Computed values

| compound | symmetry | theory | calculated smallest direct gap [eV] |
|---|---|---|---|
| AsCuO4Pb | No. 2 | DD-r2SCANH | 4.218 |